[r2SCAN] tungsten monocarbide (space group P-6m2), WC-type crystal, [2-1-13] tensile test, cell otherwise free to relax (remark: past the first instability in r2SCAN): min. W-C distance at max. stress (neighbors defined at zero strain) = 2.15 angstrom, largest separation of initially neighbouring tungsten and carbon atoms at the highest stress reached = 2.53 angstrom